DFT results

Zn on Si sites of the (011) twin boundary in the C54 polymorph of TiSi2, 0.88 solute atoms per nm², with a the shortest axis and c the longest | DFT-r2SCAN (remark: not checked against measurements) | segregation energy relative to the equivalent site in bulk TiSi2 (negative if bound), most stable site: -0.19 eV
Ge on Sn's site beside a vacancy of S in free-standing monolayer 1T-SnS2 | DFT-HSE06 (remark: not checked against measurements) | formation energy when neutral (from diamond-structure Ge, α-Sn and α-S): 2.28 eV
free-standing Hf0.5Zr0.5O2 slab (parent phase: monoclinic P21/c, orientation: (001), cation layers: 6), ordering: alternating Hf/Zr planes, surface substitution: O → 2 F, substitutions per face per cell: 2, cell area: 27 Å² | r2SCAN+rVV10 (remark: not checked against measurements) | average bond length of surface F bonded to 1 cation: 1.89 Å | ⟨q_Bader⟩ for surface F coordinated by 1 cation: -0.66 e | mean cation–F bond length for 2-coordinate F at the surface: 2.09 Å | mean QTAIM charge of surface F with 2 nearest-neighbour cations: -0.74 e | mean cation–O bond length for 3-coordinate O at the surface: 2.09 Å | mean QTAIM charge of surface O with 3 nearest-neighbour cations: -1.30 e
(-111)-oriented monoclinic HfO2 after surface hydroxylation (2.3 × 10¹⁴ terminal and 2.3 × 10¹⁴ bridging OH groups/cm²), O atom (in C9H17HfN2O3; bonded to 2 O) of the adsorbed product of the step O-Hf(C5H5)(NMe2)2* + O3 → O-Hf(C5H5)(NMe2)(NMeCH2-OOOH)* (earlier: HfCp(NMe2)3 binds at O-H and loses NMe2 as HNMe2), surface coverage 0.76 nm⁻² | r2SCAN ΔSCF on r2SCAN+rVV10 geometries (remark: its lab check passed, but had no case like this; the product may have lower forms) | initial-state contribution to the O 1s core-level shift relative to the substrate peak: 4.02 eV